Simulation summary

additional H atom in a-Ir45Ta55, mean over cells, at the highest saddle of the easiest endless path | DFT (r2SCAN) (remark: a learned potential made the glass) | distance from H to the nearest host atom 1.73 Å | coordination number of H 3
an extra H atom in amorphous Ni50Zr50, mean over cells, at the most stable site | DFT (r2SCAN) (remark: a learned potential made the glass) | distance from H to the nearest host atom 2.04 Å | coordination number of H 4
additional H atom in a-MoN, mean over cells, at the highest saddle of the easiest endless path | DFT (r2SCAN) (remark: a learned potential made the glass) | distance from H to the nearest host atom 1.57 Å | coordination number of H 3.7